Relaxed structures from a DFT study of interstitial H in amorphous In-Si oxide (In:Si = 14:1)

They can include metastable forms and reference structures, such as a clean host or a free molecule. Learned potentials proposed many of the starting structures, and made any amorphous part.

A periodic cell (HIn56O92Si4, charge -1), relaxed in r2SCAN:
153
Lattice="12.577 0 0 0 12.577 0 0 0 12.577" pbc="T T T"
O 10.794 4.149 0.031
In 0.335 3.476 0.205
In 3.196 9.103 0.295
In 4.244 12.224 0.373
O 7.24 1.734 0.526
O 3.272 6.643 0.545
In 9.027 2.832 0.624
O 5.02 4.169 0.612
O 7.695 8.656 0.635
O 2.329 3.391 0.723
O 7.498 11.445 0.747
O 7.713 4.515 0.84
In 1.117 6.76 0.793
O 11.39 7.328 0.778
In 11.822 9.434 0.911
O 2.539 11.127 0.899
O 1.302 8.802 1.006
O 12.34 11.511 0.954
O 4.334 1.636 1.059
O 9.957 1.04 1.616
O 0.286 5.023 1.611
In 10.744 5.519 1.715
In 6.076 10.002 1.668
O 9.915 10.233 1.866
In 4.252 5.52 2.009
O 4.413 8.723 2.054
In 6.056 1.58 2.315
O 8.972 6.454 2.267
O 5.127 11.851 2.314
In 8.72 11.977 2.418
In 2.83 2.275 2.48
O 9.704 3.768 2.492
In 8.82 8.454 2.454
In 1.185 11.133 2.597
O 12.33 9.377 2.999
In 7.792 4.944 3.051
O 1.573 6.908 3.089
O 2.101 0.439 3.205
In 10.936 2.265 3.216
O 5.843 6.294 3.229
O 6.408 3.443 3.321
O 3.275 4.221 3.317
O 7.503 9.943 3.278
O 0.511 2.813 3.376
O 7.572 0.737 3.454
In 3.049 8.349 3.516
H 11.629 0.684 3.598
In 1.201 4.822 3.611
O 11.664 5.64 3.926
O 4.446 1.562 3.962
O 2.523 10.238 4.019
In 12.277 7.611 4.074
In 3.924 12.009 4.105
O 10.022 8.339 4.231
In 10.903 10.353 4.162
O 0.201 11.507 4.498
O 9.52 11.824 4.639
In 0.664 1.011 4.773
Si 5.528 6.612 4.821
O 3.963 7.12 4.935
In 5.17 3.221 5.037
O 8.514 5.579 5.009
O 10.007 2.704 5.067
In 7.173 10.601 5.236
In 8.387 1.248 5.293
O 5.112 10.723 5.269
O 6.476 7.732 5.538
In 10.509 5.006 5.559
O 5.73 5.208 5.638
O 1.72 5.271 5.678
O 0.888 8.172 5.695
O 1.661 2.564 5.937
In 8.741 7.672 5.867
In 1.329 10.396 6.013
O 2.703 12.153 6.017
O 6.981 2.587 6.234
O 11.375 9.972 6.179
O 7.246 12.338 6.314
O 12.03 0.783 6.485
Si 1.234 4.013 6.598
O 12.181 4.042 6.579
O 8.412 9.617 6.628
In 7.523 4.606 6.734
O 10.582 6.88 6.745
In 2.604 7.077 6.701
In 10.614 11.833 6.726
O 4.226 3.039 6.888
In 3.002 1.38 7.068
In 10.857 2.459 7.091
O 3.008 9.221 7.118
In 4.396 10.833 7.23
O 9.358 0.974 7.319
O 9.545 4.288 7.335
In 12.099 8.273 7.416
O 7.866 6.686 7.643
O 4.764 0.326 7.855
In 6.727 1.055 7.857
O 4.223 6.346 7.86
In 5.941 7.52 7.879
O 1.85 4.204 8.088
O 0.592 10.144 8.062
O 5.994 9.658 8.176
O 1.313 7.256 8.42
In 4.144 4.248 8.598
O 6.399 4.405 8.583
In 8.072 10.388 8.568
In 9.637 6.131 8.688
O 10.095 11.263 8.709
O 1.994 0.927 8.807
O 11.186 2.123 9.141
O 11.128 8.425 9.216
In 2.154 9.269 9.244
O 3.724 10.831 9.347
O 7.555 12.262 9.342
O 7.574 2.167 9.442
In 9.535 0.689 9.528
O 11.416 5.546 9.617
Si 7.331 3.735 9.747
In 1.089 5.465 9.689
In 3.842 0.395 9.808
In 11.74 10.386 9.797
O 8.752 4.469 9.917
In 0.511 1.598 10.027
O 4.262 2.515 9.955
O 5.83 7.583 10.03
In 5.327 9.801 10.323
O 3.222 5.019 10.392
In 10.705 3.757 10.497
O 7.587 9.638 10.537
O 12.071 12.349 10.583
O 0.463 3.616 10.67
O 9.251 6.976 10.662
O 3.426 8.501 10.816
O 0.999 10.035 10.86
O 6.487 3.899 11.125
In 4.231 6.612 11.13
In 11.261 7.363 11.075
O 5.38 12.452 11.183
O 0.661 6.668 11.345
O 9.753 2.007 11.363
In 7.478 7.565 11.371
O 9.329 12.077 11.436
In 7.319 0.305 11.602
O 2.714 0.615 11.573
O 10.777 9.515 11.666
In 3.73 2.883 11.892
In 1.185 11.818 11.945
In 8.85 10.182 12.206
O 6.085 6.268 12.296
In 10.973 0.402 12.447
O 0.157 1.48 12.369
O 5.001 10.113 12.385
Si 6.404 4.683 12.524

A periodic cell (HIn56O92Si4, charge -1), relaxed in HSE06:
153
Lattice="12.577 0 0 0 12.577 0 0 0 12.577" pbc="T T T"
O 10.801 4.149 0.028
In 0.346 3.486 0.181
In 3.172 9.152 0.274
In 4.238 12.221 0.405
O 3.273 6.604 0.546
O 7.279 1.712 0.589
In 9.04 2.835 0.633
O 5.026 4.146 0.57
O 7.684 8.64 0.611
O 2.321 3.325 0.72
O 7.706 4.5 0.844
In 1.122 6.764 0.769
O 11.386 7.332 0.771
O 7.508 11.424 0.773
In 11.812 9.44 0.919
O 2.518 11.141 0.921
O 1.289 8.796 0.977
O 12.341 11.516 0.969
O 4.337 1.62 1.125
O 9.984 1.041 1.626
O 0.294 5.031 1.591
In 10.746 5.527 1.7
In 6.073 9.998 1.654
O 9.883 10.205 1.812
In 4.251 5.465 1.983
O 4.397 8.738 2
In 6.072 1.579 2.347
O 8.971 6.449 2.265
O 5.113 11.823 2.328
In 8.809 8.448 2.447
In 8.751 11.977 2.42
In 2.82 2.265 2.509
O 9.72 3.774 2.485
In 1.173 11.142 2.628
In 7.8 4.936 3.05
O 12.307 9.401 3.004
O 1.574 6.928 3.082
O 2.088 0.442 3.246
In 10.941 2.273 3.224
O 5.805 6.265 3.219
O 6.423 3.434 3.339
O 3.232 4.218 3.278
O 7.469 9.889 3.277
O 0.488 2.826 3.392
O 7.567 0.7 3.468
In 3.078 8.341 3.482
H 11.626 0.678 3.628
In 1.186 4.832 3.593
O 11.665 5.671 3.924
O 4.454 1.557 3.981
O 2.541 10.223 4.005
In 12.31 7.624 4.055
In 3.934 12.005 4.119
O 10.005 8.34 4.228
In 10.904 10.329 4.225
O 0.221 11.479 4.564
O 9.511 11.794 4.576
In 0.641 1.015 4.784
Si 5.509 6.581 4.814
O 3.953 7.12 4.923
O 8.522 5.573 5.006
O 9.994 2.675 5.059
In 5.208 3.177 5.072
In 7.19 10.619 5.212
In 8.4 1.228 5.291
O 5.136 10.752 5.291
O 6.465 7.685 5.534
In 10.517 5.043 5.562
O 5.726 5.174 5.618
O 1.702 5.271 5.658
O 0.869 8.198 5.699
O 1.661 2.554 5.945
In 8.732 7.677 5.868
In 1.405 10.393 6.021
O 2.751 12.146 6.042
O 6.998 2.579 6.237
O 11.269 9.966 6.235
O 7.262 12.337 6.315
O 12.042 0.804 6.506
O 12.168 4.028 6.538
Si 1.221 4.012 6.577
O 8.343 9.598 6.639
In 7.523 4.609 6.727
In 2.602 7.085 6.699
O 10.57 6.898 6.762
In 10.67 11.848 6.787
O 4.224 3.025 6.906
In 2.99 1.379 7.092
In 10.837 2.468 7.084
O 3.023 9.239 7.126
In 4.423 10.846 7.245
O 9.388 0.946 7.3
O 9.544 4.294 7.311
In 12.097 8.302 7.415
O 7.861 6.676 7.635
In 6.726 1.042 7.847
O 4.244 6.35 7.798
O 4.767 0.338 7.884
In 5.947 7.522 7.861
O 0.601 10.17 8.036
O 1.819 4.219 8.066
O 5.987 9.648 8.187
O 1.322 7.283 8.405
In 4.133 4.261 8.593
O 6.402 4.407 8.59
In 8.061 10.405 8.57
In 9.633 6.122 8.677
O 10.088 11.276 8.745
O 2.001 0.94 8.839
O 11.157 2.128 9.137
O 11.194 8.453 9.236
In 2.156 9.301 9.235
O 7.646 2.188 9.34
O 3.757 10.842 9.362
O 7.54 12.27 9.35
In 9.497 0.705 9.533
O 11.405 5.549 9.608
Si 7.359 3.726 9.722
In 1.082 5.483 9.67
In 3.855 0.407 9.83
In 11.752 10.402 9.814
O 8.764 4.486 9.908
In 0.48 1.607 10.007
O 4.211 2.546 9.983
O 5.817 7.593 10.023
O 3.196 5.111 10.3
In 5.319 9.751 10.315
In 10.705 3.764 10.499
O 7.585 9.645 10.536
O 9.252 7.012 10.622
O 12.072 12.359 10.594
O 0.444 3.618 10.653
O 3.417 8.507 10.827
O 1.032 10.093 10.839
O 6.555 3.801 11.128
In 4.221 6.617 11.141
In 11.257 7.372 11.067
O 5.375 0.036 11.26
O 0.635 6.652 11.34
In 7.479 7.564 11.346
O 9.743 2.016 11.369
O 9.315 12.083 11.462
O 2.732 0.599 11.601
In 7.325 0.278 11.678
O 10.789 9.522 11.67
In 3.747 2.775 11.942
In 1.174 11.849 11.967
O 6.106 6.212 12.21
In 8.858 10.168 12.211
In 10.968 0.416 12.441
O 0.143 1.492 12.352
O 4.989 10.164 12.358
Si 6.421 4.639 12.49

A periodic cell (HIn56O92Si4, charge -1), relaxed in r2SCAN:
153
Lattice="12.577 0 0 0 12.577 0 0 0 12.577" pbc="T T T"
Si 6.374 4.72 0.028
In 0.26 3.585 0.194
In 3.182 9.05 0.314
In 4.162 12.238 0.341
O 3.233 6.687 0.543
O 7.217 1.715 0.591
O 7.727 8.655 0.642
O 7.403 11.424 0.648
In 9.025 2.828 0.685
O 2.255 3.435 0.681
O 5 4.154 0.671
O 12.338 11.494 0.726
O 1.224 8.774 0.797
O 2.491 11.086 0.82
O 7.686 4.495 0.91
In 1.086 6.748 0.89
O 11.36 7.337 0.881
In 11.794 9.437 0.865
O 12.22 1.79 0.953
O 4.225 1.649 1.054
In 6.033 9.972 1.643
O 9.765 0.897 1.711
O 0.294 5.014 1.738
In 10.761 5.482 1.82
O 9.9 10.273 1.832
In 4.262 5.636 1.994
O 4.36 8.716 2.118
O 5.024 11.819 2.243
In 5.931 1.473 2.301
O 8.995 6.452 2.319
In 1.069 11.361 2.45
In 8.504 11.935 2.368
In 2.711 2.35 2.475
O 9.795 3.648 2.501
In 8.859 8.462 2.453
In 11.277 1.953 2.841
O 12.413 9.599 2.94
O 2.147 0.414 3.149
In 7.831 4.931 3.073
O 1.576 7.029 3.128
O 5.897 6.236 3.233
O 7.472 9.912 3.224
O 3.332 4.313 3.324
O 0.757 2.782 3.519
O 6.707 3.198 3.496
O 12.024 12.535 3.527
O 7.155 0.332 3.641
In 3.021 8.483 3.629
In 1.252 4.919 3.707
O 4.367 1.627 3.942
In 10.87 10.635 3.898
O 11.756 5.79 3.994
In 12.257 7.821 4.084
O 2.286 10.341 4.057
In 3.853 12.027 4.055
O 10.126 8.47 4.211
In 8.23 1.842 4.683
O 9.291 11.735 4.699
O 11.034 2.945 4.821
H 11.994 3.122 4.848
Si 5.571 6.622 4.813
In 0.757 0.931 4.926
O 4.004 7.145 4.926
In 5.083 3.275 5.004
O 8.578 5.58 5.005
In 7.287 10.837 5.133
O 5.104 10.815 5.18
O 6.53 7.709 5.534
In 10.623 5.091 5.588
O 5.75 5.204 5.622
O 11.848 10.476 5.741
O 1.77 5.23 5.797
In 8.758 7.702 5.825
O 0.913 8.11 5.766
O 2.368 12.322 5.849
O 1.547 2.54 6.125
In 1.379 10.346 6.13
O 6.887 2.516 6.246
O 11.906 0.739 6.492
O 8.603 9.636 6.562
In 10.43 11.803 6.62
Si 1.214 4.011 6.748
In 7.53 4.565 6.706
In 2.679 7.054 6.707
O 4.14 3.127 6.838
O 12.183 4.142 6.847
O 10.601 6.905 6.767
In 3.084 1.374 7.016
In 10.723 2.401 7.019
O 6.947 11.662 6.997
O 3.082 9.291 7.098
O 9.535 4.166 7.165
In 4.752 10.811 7.252
O 9.191 0.912 7.398
O 7.931 6.62 7.618
In 12.249 7.987 7.553
O 4.788 0.376 7.811
In 6.927 1 7.832
O 4.223 6.285 7.896
In 6.001 7.319 7.966
O 0.508 9.925 8.068
O 1.877 4.124 8.231
O 6.001 9.397 8.248
O 1.428 7.154 8.489
In 7.986 10.395 8.47
In 4.138 4.209 8.631
O 6.373 4.413 8.554
O 2.048 0.749 8.691
In 9.663 6.161 8.723
O 10.153 11.181 8.663
O 11.115 2.095 9.071
In 2.245 9.275 9.194
O 11.106 8.208 9.256
O 3.839 10.811 9.331
O 7.65 12.243 9.518
In 9.641 0.559 9.575
In 0.51 1.582 9.643
O 7.355 2.138 9.599
O 11.429 5.454 9.591
Si 7.274 3.737 9.746
O 8.755 4.373 9.744
In 3.886 0.391 9.785
In 1.084 5.354 9.769
In 11.663 10.23 9.771
O 4.226 2.506 9.964
O 5.861 7.401 10.11
In 5.351 9.668 10.347
In 10.655 3.707 10.485
O 3.213 4.952 10.481
O 7.59 9.544 10.499
O 0.405 3.382 10.691
O 0.951 9.986 10.714
O 12.14 12.563 10.674
O 9.222 6.805 10.753
O 3.429 8.458 10.787
O 6.493 4.106 11.127
In 4.221 6.563 11.173
In 11.209 7.201 11.197
O 5.332 12.504 11.229
O 9.766 2.008 11.434
O 2.605 0.648 11.515
O 0.555 6.374 11.488
In 7.484 7.501 11.457
O 9.416 12.065 11.493
In 7.303 0.383 11.553
O 10.735 9.421 11.623
In 1.224 11.709 11.77
In 3.667 2.918 11.885
In 8.809 10.187 12.138
O 4.972 10.043 12.375
In 10.987 0.427 12.531
O 10.758 4.328 12.542
O 6.032 6.318 12.507

A periodic cell (HIn56O92Si4, charge -1), relaxed in HSE06:
153
Lattice="12.577 0 0 0 12.577 0 0 0 12.577" pbc="T T T"
Si 6.376 4.718 0.009
In 0.243 3.583 0.202
In 3.177 9.068 0.317
In 4.156 12.245 0.36
O 3.238 6.696 0.545
O 7.229 1.685 0.609
O 4.984 4.17 0.627
O 7.756 8.649 0.62
O 7.416 11.4 0.644
In 9.014 2.819 0.69
O 2.229 3.365 0.66
O 1.211 8.775 0.745
O 12.339 11.498 0.738
O 2.484 11.09 0.83
O 7.662 4.479 0.919
In 1.084 6.76 0.866
O 11.347 7.347 0.862
In 11.791 9.443 0.866
O 12.167 1.822 0.981
O 4.238 1.652 1.091
In 6.031 9.978 1.637
O 9.76 0.883 1.719
O 0.289 5.038 1.717
In 10.75 5.494 1.793
O 9.9 10.27 1.861
In 4.256 5.615 1.977
O 4.345 8.749 2.114
O 5.021 11.813 2.245
In 5.947 1.466 2.325
O 8.989 6.452 2.331
In 8.503 11.926 2.356
In 2.707 2.357 2.489
O 9.797 3.665 2.47
In 8.856 8.462 2.453
In 1.065 11.371 2.462
In 11.243 1.953 2.866
O 12.413 9.604 2.936
In 7.837 4.915 3.077
O 1.559 7.057 3.114
O 2.158 0.411 3.154
O 3.257 4.338 3.248
O 5.867 6.212 3.229
O 7.455 9.892 3.222
O 0.769 2.784 3.524
O 6.709 3.188 3.498
O 12.031 12.543 3.535
O 7.179 0.314 3.637
In 3.023 8.473 3.62
In 1.235 4.933 3.688
In 10.874 10.629 3.908
O 4.374 1.627 3.955
O 11.758 5.806 3.99
In 12.26 7.827 4.079
O 2.295 10.328 4.063
In 3.851 12.027 4.057
O 10.128 8.463 4.213
In 8.302 1.829 4.673
O 9.299 11.681 4.743
O 11.077 2.989 4.809
H 12.035 3.157 4.825
Si 5.547 6.576 4.813
In 0.758 0.95 4.922
O 3.988 7.13 4.919
O 8.583 5.579 5.005
In 5.169 3.176 5.08
In 7.293 10.839 5.136
O 5.111 10.858 5.202
O 6.506 7.648 5.548
In 10.631 5.097 5.581
O 5.746 5.151 5.599
O 11.866 10.522 5.736
O 1.758 5.23 5.783
In 8.75 7.68 5.828
O 0.898 8.106 5.768
O 2.346 12.329 5.854
O 1.546 2.542 6.142
In 1.379 10.336 6.125
O 6.918 2.502 6.264
O 11.9 0.779 6.476
O 8.525 9.585 6.572
In 10.458 11.841 6.622
Si 1.211 4.018 6.744
In 7.535 4.565 6.705
In 2.678 7.045 6.705
O 12.182 4.151 6.849
O 10.597 6.901 6.779
O 4.142 3.093 6.867
In 3.06 1.362 7.042
In 10.715 2.418 7.018
O 6.961 11.669 7.003
O 3.077 9.305 7.103
O 9.538 4.176 7.151
In 4.755 10.821 7.263
O 9.215 0.908 7.439
O 7.923 6.601 7.623
In 12.261 7.958 7.561
O 4.781 0.37 7.826
In 6.944 0.992 7.837
O 4.248 6.284 7.852
In 6.005 7.336 7.949
O 0.508 9.897 8.054
O 1.874 4.147 8.222
O 5.99 9.405 8.25
O 1.439 7.149 8.476
In 7.977 10.404 8.462
In 4.135 4.213 8.632
O 6.374 4.401 8.551
O 2.048 0.779 8.732
In 9.658 6.129 8.711
O 10.172 11.177 8.656
O 11.112 2.098 9.075
In 2.249 9.295 9.186
O 11.142 8.199 9.268
O 3.852 10.816 9.339
O 7.667 12.239 9.534
In 9.652 0.549 9.585
O 7.349 2.129 9.583
O 11.419 5.446 9.591
In 0.497 1.604 9.655
Si 7.279 3.723 9.733
O 8.759 4.355 9.729
In 3.899 0.398 9.801
In 1.085 5.359 9.77
In 11.666 10.203 9.754
O 4.2 2.521 9.99
O 5.848 7.424 10.102
In 5.341 9.654 10.344
O 3.214 5.004 10.438
In 10.653 3.705 10.491
O 7.586 9.549 10.488
O 12.155 0.043 10.721
O 0.398 3.393 10.7
O 9.214 6.819 10.719
O 0.955 10.048 10.674
O 3.415 8.47 10.79
O 6.523 4.084 11.125
In 4.215 6.582 11.173
In 11.197 7.191 11.19
O 5.331 12.541 11.261
In 7.484 7.511 11.434
O 2.635 0.617 11.537
O 9.762 2.019 11.45
O 0.545 6.387 11.472
O 9.423 12.073 11.505
In 7.306 0.366 11.569
O 10.739 9.434 11.622
In 1.218 11.723 11.785
In 3.673 2.874 11.914
In 8.812 10.185 12.115
O 4.973 10.04 12.37
In 10.986 0.437 12.548
O 10.763 4.353 12.524
O 6.048 6.312 12.465
